Computed values

aqueous conversion of [Bi(NO3)(H2O)7]²⁺ (square antiprismatic, singlet, ligand bound by 1 O) to [Bi(NO3)(H2O)6]²⁺ (dodecahedral, singlet, ligand bound by 2 O), balanced by liquid water; ligand, in any protonation state: nitrate / ωB97M-V/SMD//B3LYP-D4 with no outer waters (remark: not checked against measurements) / standard Gibbs energy change at 25 °C -5.1 kJ/mol
aqueous conversion of [WO2(C6H5O3)(OH)(H2O)] (distorted octahedral, singlet, ligand bound by 1 carbonyl O and 1 phenolic O) to [WO2(C6H5O3)(OH)] (trigonal bipyramidal, singlet, ligand bound by 1 carbonyl O and 1 phenolic O), balanced by liquid water; ligand, in any protonation state: maltolate / PBE0-D3(BJ)/SMD//B3LYP-D4 with no outer waters (remark: not checked against measurements) / standard Gibbs energy change at 25 °C 5.4 kJ/mol
aqueous reaction [ZrCl2(OH)3(H2O)]⁻ (OC-6, S = 0) → [ZrCl2(OH)3]⁻ (TBPY-5, S = 0), reaction balanced with liquid water / LC-ωPBE-D3(BJ)/SMD//B3LYP-D4 with no outer waters (remark: not checked against measurements) / standard Gibbs energy change at 25 °C 13.5 kJ/mol
the aqueous conversion of [Hg(C3H4N2)(H2O)5]²⁺ (distorted octahedral, singlet, ligand bound by 1 ring N, protonated at ring N) to [Hg(C3H4N2)(H2O)]²⁺ (linear, singlet, ligand bound by 1 ring N, protonated at ring N), balanced by liquid water; ligand, in any protonation state: imidazole / LC-ωPBE-D3(BJ)/SMD//B3LYP-D4 with no outer waters (remark: not checked against measurements) / standard Gibbs energy change at 25 °C -6.1 kJ/mol
aqueous reaction [SnCl3(OH)2(H2O)]⁻ (OC-6, S = 0) → [SnCl3(OH)2]⁻ (TBPY-5, S = 0), reaction balanced with liquid water / ωB97M-V/SMD//B3LYP-D4 with no outer waters (remark: not checked against measurements) / standard Gibbs energy change at 25 °C 3.3 kJ/mol
aqueous conversion of [CdCl2(H2O)4] (octahedral, singlet) to [CdCl2(H2O)2] (tetrahedral, singlet), reaction balanced with liquid water / LC-ωPBE-D3(BJ)/SMD//B3LYP-D4 with no outer waters (remark: not checked against measurements) / standard Gibbs energy change at 25 °C -16.7 kJ/mol
the aqueous conversion of [Bi(HO2)2(H2O2)(OH)] (distorted seesaw, singlet, ligand bound by 2 O and 1 OH, protonated at O ×3 and coordinated O) to [Bi(HO2)2(H2O2)(OH)(H2O)] (square pyramidal, singlet, ligand bound by 2 O and 1 OH, protonated at O ×3 and coordinated O), balanced by liquid water; ligand, in any protonation state: peroxide / r2SCAN-D4/SMD//B3LYP-D4 with no outer waters (remark: not checked against measurements) / standard Gibbs energy change at 25 °C 10.4 kJ/mol
aqueous conversion of [Nb(C6H6O7)(OH)3] (distorted octahedral, singlet, ligand bound by 1 alcohol O and 2 carboxyl O, protonated at carboxyl O ×2) to [NbO(C6H6O7)(OH)(H2O)2] (octahedral, singlet, ligand bound by 1 alcohol O and 1 carboxyl O, protonated at carboxyl O ×2), balanced by liquid water; ligand, in any protonation state: citrate / ωB97M-V/SMD//B3LYP-D4 with no outer waters (remark: not checked against measurements) / standard Gibbs energy change at 25 °C 15.4 kJ/mol
aqueous conversion of [Mn(C2H3O2)(H2O)4]⁺ (distorted octahedral, sextet, ligand bound by 2 carboxyl O) to [Mn(C2H3O2)(H2O)5]⁺ (octahedral, sextet, ligand bound by 1 carboxyl O), balanced by liquid water; ligand, in any protonation state: acetate / ωB97M-V/SMD//B3LYP-D4 with no outer waters (remark: not checked against measurements) / standard Gibbs energy change at 25 °C 2.9 kJ/mol
aqueous conversion of [Zn(C4H5NO4)(H2O)3] (octahedral, singlet, ligand bound by 1 amine N and 2 carboxyl O) to [Zn(C4H5NO4)(H2O)2] (square pyramidal, singlet, ligand bound by 1 amine N and 2 carboxyl O), balanced by liquid water; ligand, in any protonation state: L-aspartate / PBE0-D3(BJ)/SMD//B3LYP-D4 with no outer waters (remark: not checked against measurements) / standard Gibbs energy change at 25 °C 3.9 kJ/mol
aqueous conversion of [Zr(CHO2)(OH)3(H2O)2] (distorted octahedral, singlet, ligand bound by 1 carboxyl O) to [Zr(CHO2)(OH)3(H2O)3] (pentagonal bipyramidal, singlet, ligand bound by 1 carboxyl O), balanced by liquid water; ligand, in any protonation state: formate / ωB97M-V/SMD//B3LYP-D4 with no outer waters (remark: not checked against measurements) / standard Gibbs energy change at 25 °C 30.9 kJ/mol
aqueous conversion of [Ru(NH2OH)(H2O)5]³⁺ (octahedral, doublet, ligand bound by 1 amine N, protonated at O on N) to [Ru(NH2OH)(H2O)5]³⁺ (octahedral, doublet, ligand bound by 1 O on N, protonated at amine N), ligand, in any protonation state: hydroxylamine / ωB97M-V/SMD//B3LYP-D4 with no outer waters (remark: not checked against measurements) / standard Gibbs energy change at 25 °C 0.5 kJ/mol